{"formula": "lithium astatide", "sg": "F-43m", "xc": "r2SCAN", "volume [Å³ per atom]": 36.4}
{"formula": "W3V", "sg": "Cmcm", "xc": "PBEsol", "density of states within about 0.2 eV of the Fermi level [states/eV per atom]": 0.400, "shear modulus (Hill average) [GPa]": 127.8, "Young's modulus (Hill average) [GPa]": 334.6, "Poisson's ratio (Hill average)": 0.309, "longitudinal speed of sound in a polycrystal [km/s]": 5.265, "transverse speed of sound in a polycrystal [km/s]": 2.769}